DFT results

We ran band alignment (HSE06, as a correction to r2SCAN) on the (0 0 1) BaHfN2 surface [No. 129] (against: water) and found that its CBM energy above the H⁺/H₂ level at pH 7 (HSE06) is 3.93 eV, its E(O₂/H₂O) − E_V (HSE06, pH 7) is -2.85 eV and its lesser of the available HER and OER overpotentials in neutral water at the HSE06 level is -2.85 eV.